Simulation summary

| Compound | Space group | Theory | Mean bond length between the Ga site and its 4 nearest neighbours [Å] |
|---|---|---|---|
| GaTaN2O | #12 | PBEsol | 1.995 |
| Ga4Se3S | #6 | PBE+D3(BJ) | 2.443 |